First-principles data

r2SCAN meta-GGA run on SiO2 on pseudomorphic Si0.75Ge0.25(110) with the in-plane lattice constant of Si, Si dangling bond (backed by three Si, a centre of the Pb family) with added H near the interface, 0.8 Å deep in Si0.75Ge0.25, measured from interface 2 (remark: one site in one model; this method missed its lab check) finished: Si–H separation at charge state 0 = 1.480 Å, silicon–hydrogen harmonic stretching wavenumber, charge state 0 = 2244 cm-1, anharmonic ν(Si-H), q = 0 = 2180 cm-1, harmonic Si-D stretching-mode wavenumber in the 0 charge state = 1615 cm-1, anharmonic stretch wavenumber of the Si-D bond, charge 0 = 1581 cm-1
r2SCAN meta-GGA run on O vacancy with added H near the interface of SiO2 on Si(001) (model 2), located in Si, interface 1 at a distance of 0.8 Å (remark: one site in one model; the passivant doesn't stay bonded at the defect; this method missed its lab check) finished: Si–H separation at charge state 0 = 1.492 Å, silicon–hydrogen harmonic stretching wavenumber, charge state 0 = 2154 cm-1, anharmonic ν(Si-H), q = 0 = 2081 cm-1, harmonic Si-D stretching-mode wavenumber in the 0 charge state = 1550 cm-1, anharmonic stretch wavenumber of the Si-D bond, charge 0 = 1512 cm-1
r2SCAN meta-GGA run on P on Si's site with added H near the interface of HfO2/SiO2 on Si0.75Ge0.25(001) strained to Si, 3.1 Å into the Si0.75Ge0.25 from interface 1, the upper (001) face of Si0.75Ge0.25 against SiO2 (remark: one site in one model; the passivant doesn't stay bonded at the defect; this method missed its lab check) finished: Si–H separation at charge state 0 = 1.552 Å, silicon–hydrogen harmonic stretching wavenumber, charge state 0 = 1774 cm-1, anharmonic ν(Si-H), q = 0 = 1678 cm-1, harmonic Si-D stretching-mode wavenumber in the 0 charge state = 1276 cm-1, anharmonic stretch wavenumber of the Si-D bond, charge 0 = 1226 cm-1